PaICl [C2/m]; r2SCAN+rVV10; mean atomic volume 29.2 Å3/atom
(Ta₀.₇₅Ru₀.₂₅)₂O₅ [No. 15], random alloy; r²SCAN; mean atomic volume 11.7 Å3/atom
MnTaV₂O₈ [No. 65]; r²SCAN; mean atomic volume 10.3 Å3/atom
BaZn [R-3m]; r2SCAN+rVV10; mean atomic volume 38.9 Å3/atom
NiCo₂S₄ [No. 227]; r²SCAN; mean atomic volume 14.4 Å3/atom
Zr₂.₅Sc₂.₅Si₃ [No. 193], random alloy; r²SCAN; mean atomic volume 19.4 Å3/atom
Hf₂.₅Y₂.₅Ge₄ [No. 62], random alloy; r²SCAN; mean atomic volume 21.2 Å3/atom
Co₂₁Ga₀.₅Hf₁.₅B₆ [No. 225], random alloy; r²SCAN; mean atomic volume 10.0 Å3/atom
Hf₂Te₃ [No. 148]; r2SCAN+rVV10; mean atomic volume 27.6 Å3/atom
BaLa₂Te₄ [No. 62]; r2SCAN+rVV10; mean atomic volume 37.5 Å3/atom
RbH₂I₃ [No. 2]; r2SCAN+rVV10; mean atomic volume 36.0 Å3/atom
Ti₂Ga₀.₂₅Ge₀.₇₅C [No. 194], random alloy; r²SCAN; mean atomic volume 13.4 Å3/atom
Sn₀.₅Y₀.₅Te [No. 225], random alloy; r2SCAN+rVV10 (remark: The cell didn't keep the structure that is given, since its atoms moved up to 3.8 Å from their sites and it was strained by 8%, so its values are those of a distorted form); mean atomic volume 32.9 Å3/atom
Al₃.₇₅Fe₀.₂₅C₃ [No. 166], random alloy; r²SCAN; mean atomic volume 11.5 Å3/atom
defect chalcopyrite ZnGa2S4 [I-4]; r²SCAN; mean atomic volume 20.9 Å3/atom
CoSnTa [No. 140], random alloy; r²SCAN; mean atomic volume 16.4 Å3/atom